Calculations on an ordered alloy with B substituting for 1 of 8 Si atoms in Si [Fd-3m] (charge-neutral Si<sub>7</sub>B cell with P-43m symmetry, sheared on the (111) plane in the [11-2] direction, remaining stresses relaxed to zero) with PBEsol yield a shear stress (true) at 21% applied shear strain of 6.64 GPa, a shear stress (true) at 24.5% applied shear strain of 6.83 GPa, a shear stress (true) at 28% applied shear strain of 7.10 GPa, a shear stress (true) at 30.3% applied shear strain of 7.22 GPa, a shear stress (true) at 31.5% applied shear strain of 7.22 GPa and a shear stress (true) at 33.2% applied shear strain of 7.00 GPa.